Simulation summary

Tl2SrO2 [R-3m, No. 166], Hg_Tl, substituted fraction x = 1/14 / rVV10 / net spin moment of the cell: 1 μB / largest spin moment on one atom: 0.176 μB
W4STe7 [Pm], neutral W vacancy (site 3 of 4), 24-atom cell, from the pure elements / MACE-MPA-0 (machine-learned potential) (remark: doubtful: it includes the strain energy of another functional's geometry) / defect formation energy: 1.83 eV
21R-SiC, Bi_Si (site 2 of 7), 4.76% Bi doping / DFT-LDA / computed gap between filled and empty levels: 0.000 eV
Zn7Ir3 [P-1, No. 2], Ni_Zn (site 4 of 4), substituted fraction x = 1/21 / HSE06 hybrid DFT / substitution energy: -0.05 eV
Pb4S2SeTe [C2/m] / DFT-LDA (remark: doubtful) / mean electron mass: 0.13 electron masses
Ta3Ba4LiO12 [Im-3m, No. 229], neutral Va_Ba, 40-atom supercell, referenced to the pure elements / DFT-LDA (remark: doubtful: it includes the strain energy of another functional's geometry) / defect formation energy: 9.53 eV
NiCoLa2O6 [R-3, No. 148] / N12-SX (remark: doubtful) / computed widest gap near the Fermi level: 1.248 eV
monoclinic WO3 [P2_1/c, No. 14], Ti_W (site 2 of 2), substituted fraction x = 1/8 / r2SCAN meta-GGA / lattice constant a: 7.713 Å / lattice constant b: 7.444 Å / lattice constant c: 10.79 Å / mean distance from the doped site to its 6 nearest neighbours: 1.937 Å / change in volume per atom: 2.065 %
AuRb3I2 [I4/mmm, No. 139] / r2SCAN meta-GGA / energy of formation: -1.31 eV per atom
Ba2InO3Cl [P4/nmm], (100) surface, 4.2 Å film / GGA-PBEsol / surface energy: 0.65 J/m²
ordered Hf0.5Ti0.5Si2 [Pmma, No. 51] / r2SCAN+SOC / density of states within about 0.4 eV of the Fermi level: 0.255 states/eV per atom
Sr5In3 [Fmmm], Sn substituting for In (site 1 of 3), 1 in 12 / r2SCAN meta-GGA / substitution energy: -0.80 eV
TiS2I2, two-dimensional crystal / HSE06 hybrid DFT / lattice constant a: 7.154 Å / lattice constant b: 11.87 Å / height between the outermost atoms: 3.812 Å
CuYBaSe3 [P2_1/m, No. 11] / GGA-PBEsol (remark: doubtful) / hole mass (harmonic mean over directions): 0.732 m_e
KCl2 (010) [C2/m, No. 12], 10.8 Å thick layer / DFT-LDA (remark: doubtful: it includes the strain energy of another functional's geometry) / surface energy: 0.30 J/m²
Ag5Au (110) [P4/mmm, No. 123], 4.1 Å thick layer / HSE06 hybrid DFT / density of states within about 0.2 eV of the Fermi level: 0.207 states/eV per atom
Ba5Al6 [P-6m2], neutral Al-on-Ba antisite (14-fold site), 33-atom cell / HSE06 hybrid DFT / density of states within about 0.4 eV of the Fermi level: 0.578 states/eV per atom
ScAu5 [C2/m] / BLYP (remark: doubtful: it includes the strain energy of another functional's geometry) / energy of formation: -0.31 eV per atom
Al7P3As4 [R3m, No. 160], neutral Va_Al (site 5 of 7), simulation box of 42 atoms / HSE12s (remark: doubtful: a hybrid seldom loses a moment, so this one has probably kept a false state from its start) / computed widest gap near the Fermi level: 0.628 eV / computed gap between filled and empty levels: 0.000 eV / net spin moment of the cell: 0.000 μB / largest spin moment on one atom: 0.427 μB
CuKFCl2 (100) [I4/mcm, No. 140], 13.9 Å thick layer / r2SCAN meta-GGA / mean distance to the nearest neighbour: 2.298 Å / distance between the film's outermost nuclei: 13.82 Å / shortest distance between two atoms: 1.940 Å
BeMgSe2 (010) [Cm, No. 8], 9.6 Å thick layer / HISS / computed band gap: 3.98 eV
MoAl4 [P1], Si substituting for Al (site 2 of 7), 1 in 24 / r2SCAN meta-GGA / density of states within about 0.4 eV of the Fermi level: 0.275 states/eV per atom
Co3Si [Fm-3m, No. 225], neutral Va_Si, simulation box of 32 atoms / GGA-PBEsol / density of states within about 0.4 eV of the Fermi level: 1.242 states/eV per atom / spin polarisation near the Fermi level: -62.71 % / net spin moment of the cell: 30.7 μB / largest spin moment on one atom: 1.575 μB
ZrTi4Fe5 [P4/mmm], (110) surface, 8.4 Å film / HSEsol / density of states within about 0.2 eV of the Fermi level: 0.571 states/eV per atom
Mg3Sr4 [Cmmm, No. 65], In_Mg, substituted fraction x = 1/12 / r2SCAN+rVV10 / density of states within about 0.4 eV of the Fermi level: 0.999 states/eV per atom
GaFe4Ti5 [P4/mmm, No. 123] / GGA-PBEsol (remark: without LO-TO splitting) / top optical phonon: 378 cm⁻¹
Ta2MoCo9 [P-3m1], neutral Co vacancy (next to 8 Co, 1 Mo and 3 Ta), 36-atom cell / TM / density of states within about 0.4 eV of the Fermi level: 0.866 states/eV per atom
RhNb (110) [Pmma, No. 51], 3.7 Å thick layer / HSE06 hybrid DFT / work function: 3.84 eV
L12 Co3Ta [Pm-3m, No. 221], Mg_Ta, substituted fraction x = 1/8 / GGA-PBEsol / density of states within about 0.4 eV of the Fermi level: 1.263 states/eV per atom
CdTlFBr2 [P2_1/m, No. 11], two-dimensional crystal, 2 layers thick / DFT-LDA / computed smallest direct gap: 3.200 eV
HfKO3 (010) [C2/c, No. 15], 11.4 Å thick layer / HSE06 hybrid DFT / computed smallest direct gap: 0.972 eV
Sn3Zr2S10 [P-3m1, No. 164], Bi_Sn (site 2 of 2), substituted fraction x = 1/9 / SevenNet-0+D3(BJ) (machine-learned potential) / substitution energy: 1.04 eV